Simulation summary

Q: What does DD-RSH-CAM with spin-orbit coupling give for I2Na4Te [R-3m]?
A: The theoretical band gap is 4.54 eV.

Task: estimate the r2SCAN meta-GGA result for SrPdCl4 [I4/mcm].
Answer: total magnetic moment per atom 0.00 Bohr magnetons per atom

Task: estimate the r2SCAN meta-GGA result for GePt2Te [P3m1].
Answer: V/N 21.8 Å3/atom

Q: What does r2SCAN meta-GGA give for CsCu2LaSb2 [P-3m1]?
A: The formation energy is -0.70 eV per atom.